ordered PtNiGe0.5Si0.5 (space group #99), Pd incorporated on the Ni sublattice (PdNi), 1 in 8 by optB88-vdW (remark: doubtful: it includes the strain energy of another functional's geometry) → energy of substitution 0.23 eV
CGaNTi3 (space group #164), Ge incorporated on the Ga sublattice (GeGa), 1 in 8 by MACE-MPA-0 (machine-learned potential) → energy of substitution -0.14 eV
Ta2Si (ditantalum silicide) (space group #140), Ni incorporated on the Ta sublattice (NiTa), 1 in 16 by PET-OMat-S (machine-learned potential) → energy of substitution 1.31 eV
Ba3Mg4Zn4 (space group #121), Sr incorporated on the Ba sublattice (SrBa), 1 in 9 by PET-OMat-S (machine-learned potential) → energy of substitution 0.07 eV
ordered W0.5Mo0.5S1.5Se0.5 (space group #164), As incorporated on the Se sublattice (AsSe), 1 in 6 by r²SCAN+D3(BJ) → energy of substitution 1.54 eV
Cd6S5Se (space group #146), Zn incorporated on the Cd sublattice (ZnCd) (site 1 of 4), 1 in 12 by PBEsol → energy of substitution -0.27 eV
S4SnTi (space group #30), In incorporated on the Sn sublattice (InSn), 1 in 4 by LDA (remark: doubtful: it includes the strain energy of another functional's geometry) → energy of substitution -0.02 eV
chalcopyrite silver gallium disulfide, Lu incorporated on the Ag sublattice (LuAg), 1 in 10 by r²SCAN+rVV10+SOC → energy of substitution -0.24 eV
InSiTe3 (space group #162), Bi incorporated on the Si sublattice (BiSi), 1 in 6 by r²SCAN+D3(BJ) → energy of substitution 1.28 eV
Au3Lu3Sb4 (space group #220), P incorporated on the Sb sublattice (PSb), 1 in 16 by PBEsol → energy of substitution 0.22 eV
CaLa2Ni4Ga2 (space group C2/m), Mn substituting for Ni (4-fold site), 1 in 12 by r2SCAN → energy of substitution 0.74 eV
LaFeSn3 (space group I4mm), Co substituting for Fe, 1 in 5 by PBEsol → energy of substitution -0.52 eV
Co3Si (space group #194), Al incorporated on the Si sublattice (AlSi), 1 in 6 by HSE06 (remark: doubtful: it includes the strain energy of another functional's geometry) → energy of substitution -9.57 eV
Pd6Si4Sr (space group #187), Pt incorporated on the Pd sublattice (PtPd) (12-fold site), 1 in 18 by r2SCAN → energy of substitution -0.28 eV
AgCl6Na2Sb (space group #146), Mg incorporated on the Ag sublattice (MgAg), 1 in 4 by r2SCAN → energy of substitution -1.73 eV
AgAl7La2 (space group #115), Zn incorporated on the Al sublattice (ZnAl) (site 2 of 5), 1 in 28 by PET-MAD-S 1.6 (machine-learned potential) → energy of substitution -0.11 eV